Calculated properties

SrAl2TiO6 (R32) by PBEsol (remark: doubtful) → electron band mass 1.51 m0